Computed values

1. KLi2NbSe4 in I-42m: r²SCAN+rVV10 electron density-of-states effective mass 1.6 mₑ, N_C (300 K) 5e+19 cm⁻³, spacing of the two lowest CBs 0.05 eV, effective mass of a hole (m*_h) 1.4 mₑ, hole DOS effective mass 1.4 mₑ, hole effective density of states (Nv) at room temperature 4.1e+19 cm⁻³
2. AgInGeSe4 in I-4: r²SCAN+rVV10 electron density-of-states effective mass 0.15 mₑ, N_C (300 K) 1.5e+18 cm⁻³, spacing of the two lowest CBs 1.31 eV, effective mass of a hole (m*_h) 0.98 mₑ, hole DOS effective mass 3.4 mₑ, hole effective density of states (Nv) at room temperature 1.6e+20 cm⁻³
3. monoclinic Rb2Ti2O5 (rubidium dititanate) in C2/m, no. 12: DFT (r2SCAN) electron density-of-states effective mass 5.6 mₑ, N_C (300 K) 3.4e+20 cm⁻³, spacing of the two lowest CBs 1.01 eV, effective mass of a hole (m*_h) 7.3 mₑ, hole DOS effective mass 16 mₑ, hole effective density of states (Nv) at room temperature 1.6e+21 cm⁻³
4. trigonal Rb3BaMg2Cl9 in P-3m1, no. 164: r²SCAN+rVV10 electron density-of-states effective mass 0.52 mₑ, N_C (300 K) 9.5e+18 cm⁻³, spacing of the two lowest CBs 0.85 eV, effective mass of a hole (m*_h) 2.9 mₑ, hole DOS effective mass 9.3 mₑ, hole effective density of states (Nv) at room temperature 7.2e+20 cm⁻³